Simulation summary

formula  space group  theory  ΔHf [eV atom⁻¹]
Ca2Sc2O5  Pbam  DFT-r2SCAN  -3.6
Tl2TeO6  #150  DFT-r2SCAN  -0.9